Nb2Ge (space group No. 62) / HSE06 with spin-orbit coupling / Weyl node separation (nodes closest to EF, HSE06): 0.00 Å⁻¹ / common logarithm of the number of conduction electrons per cubic centimetre at 300 K at the HSE06 level: 21.11
Sn2TeSe (space group No. 6) / HSE06 with spin-orbit coupling / Weyl node separation (nodes closest to EF, HSE06): 0.00 Å⁻¹ / common logarithm of the number of conduction electrons per cubic centimetre at 300 K at the HSE06 level: 19.0